DFT results

one Se atom on free-standing graphene with one O_4V_2 centre (a divacancy whose 4 rim atoms are O); r2SCAN+rVV10 (remark: r2SCAN+rVV10 missed the one such barrier measured; bonds of the sheet break open); energy relative to the free atom (at the transition state for passing through) 0.81 eV
single C atom on freestanding pristine 1L h-BN; r2SCAN+rVV10 (remark: r2SCAN+rVV10 missed the one such barrier measured; bonds of the sheet break open); energy relative to the free atom (at the transition state for passing through) 0.89 eV
lone scandium atom on a free-standing one-layer 1T-TiS2 membrane with one missing S atom in the top face; rev-vdW-DF2 on r2SCAN+rVV10 geometries (remark: the same calculation in r2SCAN+rVV10 missed its lab check); energy relative to the free atom (at the transition state for passing through) -3.93 eV; energy relative to an adatom on the pristine sheet (at the transition state for passing through) 2.17 eV
defect-free freestanding graphene with one Si atom on it; r2SCAN+rVV10 (remark: r2SCAN+rVV10 missed the one such barrier measured; bonds of the sheet break open); energy relative to the free atom (at the transition state for passing through) 6.02 eV
one F atom on free-standing graphene with a trivacancy; HSE06-D3(BJ) on r2SCAN+rVV10 geometries (remark: r2SCAN+rVV10 missed the one such barrier measured; partly strain, at r2SCAN+rVV10's lattice constant); energy relative to the free atom (at the transition state for passing through) -4.79 eV; energy relative to ½ F2 (at the transition state for passing through) -4.04 eV; energy relative to an adatom on the pristine sheet (at the transition state for passing through) -3.55 eV
one B atom on free-standing monolayer h-BN with a 21.8° tilt boundary of pentagons and heptagons, with B-B bonds, the relaxed defect's faces differ, one named the top side; HSE06-D3(BJ) on r2SCAN+rVV10 geometries (remark: r2SCAN+rVV10 missed the one such barrier measured; bonds of the sheet break open; the top is no saddle, but the path's highest minimum; changing places with one of the sheet's atoms may be far easier; partly strain, at r2SCAN+rVV10's lattice constant); energy relative to the free atom (at the transition state for passing through) -2.11 eV; energy relative to an adatom on the pristine sheet (at the transition state for passing through) -1.51 eV